Computed values

Sc$_{18}$CO$_{6}$N$_{11}$ (Pmm2) | DFT-r2SCAN | width of the transparency window above the lowest plasmon: 0.43 eV | bandwidth of hyperbolic dispersion: 0.00 eV | CIE 1976 a,b chroma: 21 | perceptual lightness L*: 33 | redness (a*): 0.00 | b* value: -21
Mn$_{3}$ScO$_{6}$ (P1) | DFT-r2SCAN | V/N: 10.4 Å³ per atom
LiNi$_{2}$O$_{4}$ (Fd$\bar{3}$m) | DFT-r2SCAN | V/N: 9.2 Å³ per atom
K$_{2}$MoO$_{2}$F$_{4}$(100) slab (Cm) | r2SCAN+rVV10 | E$_{surf}$: 0.35 J/m2
AgCuSnTe3 (P21/m) | r2SCAN+rVV10, with independent particles | imaginary part of the film's refractive index at 248 nm: 2.01 | film refractive index at 248 nm: 1.44
Ca$_{3}$GeCl$_{3}$ (Pm$\bar{3}$m) | r2SCAN+rVV10 (remark: the magnetic order is undecided) | magnetic moment: 0.05 μ_B/atom
Ba12Hf6Zr5TiO36 (P-3m1) | DFT-r2SCAN | rigidity modulus: 106 GPa | Young's modulus (Y): 262 GPa
Zn$_{2}$In$_{2}$RhVO$_{9}$ (C2/m) | DFT-HSE06 | magnetic moment: 0.00 μ_B/atom
RbCuO$_{2}$ (Pmmm) | r2SCAN+U | E$_{f}$: -1.03 eV/atom
Lu$_{4}$Ga$_{2}$O$_{9}$ (P2$_{1}$/c) | DFT-HSE06 | magnetic moment: 0.00 μ_B/atom
Sc$_{2}$Ti$_{5}$Ge$_{2}$N$_{10}$ (P2/m) | r2SCAN+rVV10 | width of the transparency window above the lowest plasmon: 0.00 eV | bandwidth of hyperbolic dispersion: 0.00 eV | CIE 1976 a,b chroma: 11 | perceptual lightness L*: 47 | redness (a*): -4 | b* value: -10
LiAlGe$_{2}$P$_{4}$ (I$\bar{4}$), carriers: holes, per-atom: 0.1 | DFT-r2SCAN | superconducting T$_{c}$ at 0.1 holes/atom (r2SCAN): 5.9 K | superconducting T$_{c}$ from an anisotropic r2SCAN calculation at a hole concentration of 0.1 per atom: 6.2 K | r2SCAN λ$_{ep}$ at a hole doping of 0.1 h⁺/atom: 0.73 | logarithmic average phonon frequency ω$_{log}$ at 0.1 holes per atom in r2SCAN: 15.3 meV
Hf$_{3}$Ni$_{3}$Sb$_{4}$ (I$\bar{4}$3d) | DFT-r2SCAN | volumetric mass density: 10.76 g/cm³ | energy relative to competing phases: 47 meV per atom | atomization energy per atom: 4.93 eV/atom
ScTe (P4/nmm) | isotropic Eliashberg theory in PBEsol | isotropic Eliashberg T$_{c}$: 0.3 K
KLaIn4I8 (I-4) | r2SCAN+rVV10 | E$_{f}$: -1.01 eV/atom
Cu3AgBe2 (Imm2) | DFT-r2SCAN | calculated band gap: 0.00 eV
Li$_{4}$Mg$_{4}$Pt$_{2}$Au$_{2}$In$_{3}$Al(010) slab (Cmm2) | DFT-r2SCAN | E$_{surf}$: 1.00 J/m2
BiSnSiPS$_{6}$ (R3) | DFT-r2SCAN | V/N: 26.3 Å³ per atom
Ti$_{6}$Ge$_{2}$N$_{9}$ (R$\bar{3}$m) | r2SCAN, for the best-conducting or the mean polarisation | lowest plasmon energy (best-conducting or mean polarization): 2.07 eV
Ge2OsTe2 (P21/c), temperature: 300 | r2SCAN+rVV10 | highest principal lattice thermal conductivity (LTC) at 300 K from an r2SCAN phonon BTE calculation: 10.95 W m-1 K-1 | directionally averaged lattice thermal conductivity κ$_{l}$ at 300 K for a monoisotopic composition (Peierls–Boltzmann equation, r2SCAN): 10.86 W m-1 K-1 | 4ph scattering rate Γ$_{4ph}$ normalised by the total rate for heat-carrying modes at 300 K (BTE with r2SCAN force constants): 3.0 % | phonon MFP at 50% of cumulative κ$_{L}$ at 300 K from the Boltzmann transport equation with r2SCAN: 77.1 nm | lattice thermal conductivity κ$_{a}$ at 300 K from r2SCAN BTE calculations: 10.05 W m-1 K-1 | κ$_{L}$ along b at 300 K (r2SCAN, phonon BTE): 10.72 W m-1 K-1
LiTiOF3 (Pc), gap: HSE06, wavelength: 546, thickness: 500 | r2SCAN with independent particles and HSE06's gap, at long wavelengths | index of refraction n(λ → ∞) at the independent-particle level: 1.77 | zero-frequency birefringence at the independent-particle level: 0.204
SnGeSbP(210) slab (P4mm) | r2SCAN+rVV10 | E$_{surf}$: 0.66 J/m2
CaThP2 (R-3m) | DFT-HSE06 | calculated band gap: 0.86 eV
KSbS2 (C2/c) | DFT-r2SCAN | E$_{f}$: -0.87 eV/atom
Mg$_{2}$CoH$_{6}$ (Cm) | DFT-r2SCAN | E$_{f}$: -0.26 eV/atom
CsAlSn$_{4}$Ge(011) slab (Fdd2) | DFT-r2SCAN | E$_{surf}$: 0.41 J/m2
Ca$_{2}$PbTi$_{2}$Ta$_{2}$O$_{12}$ (P1) | Meep, on r2SCAN with the gap of HSE06 | flat-lens zone efficiency at λ = 365 nm: 86 %
wurtzite HgSe (P6$_{3}$mc) | r2SCAN+D4 | E$_{f}$: -0.24 eV/atom [lab value: HgSe (α, F-43m): formation enthalpy = -57 kJ/mol (298.15 K, third-law evaluation, uncertainty 20, torsion-effusion vapour pressure)]
KTl2La3Se6 (P-3m1) | DFT-r2SCAN | rigidity modulus: 21 GPa | Young's modulus (Y): 52 GPa
PbTiO$_{3}$ (Cmcm) | DFT-HSE06 | magnetic moment: 0.00 μ_B/atom
L12 TiIr$_{3}$ | Eliashberg theory (on r2SCAN's linear response, with PBEsol's spin-orbit correction) | r2SCAN electronic specific heat coefficient γ, including any spin-orbit correction: 9.16 mJ/(mol K²) | r2SCAN superconducting critical temperature from the anisotropic Eliashberg equations with any spin–orbit coupling (SOC) correction applied: 0.6 K | electron-phonon coupling strength: 0.41 | isotropic Eliashberg T$_{c}$: 0.4 K | clean-limit London penetration depth (r2SCAN, with any spin-orbit correction): 42 nm | ξ$_{clean}$: 1252 nm
SnBi2Sb2 (P-3m1), start: PBEsol | G0W0@PBEsol | electron lifetime at 2 eV (G0W0 on PBEsol): 11.2 fs | electron inelastic mean free path at 2 eV (G0W0 on top of PBEsol): 9.7 nm | quasihole lifetime at 2 eV from one-shot GW on top of PBEsol: 15.9 fs | hole IMFP at 2 eV from PBEsol-based G0W0: 10.8 nm | electron inelastic mean free path at 5 eV (G0W0 on top of PBEsol): 1.5 nm